First-principles data

β-Si3N4 (P63/m), B on Si's site next to C on Si's site, net spin 2 μB at charge +1 and 1 μB at charge 0, in a metastable form at charge 0 by HISS + one-dimensional multiphonon theory with HSE06 coupling (remark: from an extrapolated curve; such values missed their lab check badly, and real capture can be far faster) -> direct multiphonon capture cross-section at 300 K (hole capture at charge 0) 1.1e-14 cm²